Computed values

[r²SCAN] orthorhombic MoNi₂Rh (Pmm2, orthorhombic), oxygen interstitial: binding energy of one added O atom = 0.65 eV, volume that one added O atom takes up = 8.3 Å³, change of the cell's net moment with one O atom added = 0.91 μB
[r²SCAN] hexagonal Hf₂Se (dihafnium selenide) (P6₃/mmc, hexagonal), oxygen interstitial: binding energy of one added O atom = 5.40 eV, volume that one added O atom takes up = 6.6 Å³, change of the cell's net moment with one O atom added = 0.00 μB